Computed values

| Compound | Symmetry | Functional | Shear modulus (VRH average) [GPa] | Young's modulus E in the Hill approximation [GPa] | Voigt-Reuss-Hill Poisson ratio ν_VRH | Isotropic aggregate V_P [km/s] | Transverse wave speed c_T in a polycrystalline solid [km/s] | Θ_D (elastic) [K] |
|---|---|---|---|---|---|---|---|---|
| Pd7Au3 | C2/m | PET-OMAD-S (machine-learned potential) | 42.20 | 117.3 | 0.389 | 4.001 | 1.703 | 231.1 |